First-principles data

When Ag_{Au} in β-Ti₃Au (Pm3̄n) (Ag doping level: 25%) is calculated with r²SCAN+rVV10, the DOS near EF (about ±0.4 eV) is 1.032 states/eV per atom. We ran DFT (LDA) on scheelite-type AgO₄I (remark: doubtful) and found that its DOS near EF (about ±0.4 eV) is 0.406 states/eV per atom. When Li₂MgAg₄Cd (R3̄m) is calculated with DFT (LDA), the DOS near EF (about ±0.4 eV) is 0.321 states/eV per atom. We ran DFT-PBE on Fe2CoNiB4 (Pm) and found that its DOS near EF (about ±0.4 eV) is 0.556 states/eV per atom, its spin polarisation of the electronic states near the Fermi level is -39.61 % and its largest local spin magnetic moment μ_spin is 0.736 μB. When Ti₃MoSi₄ (Pm) is calculated with DFT-PBEsol, the DOS near EF (about ±0.4 eV) is 0.585 states/eV per atom. When TaWMo2S8 (P3m1) is calculated with r²SCAN+rVV10, the DOS near EF (about ±0.4 eV) is 0.177 states/eV per atom. When TaNbCN (P3m1) is calculated with DFT-r2SCAN, the DOS near EF (about ±0.4 eV) is 0.477 states/eV per atom. We ran DFT-PBE on a neutral O interstitial in AlB2-type TaB2 (P6/mmm) (24-atom cell) and found that its DOS near EF (about ±0.4 eV) is 0.279 states/eV per atom.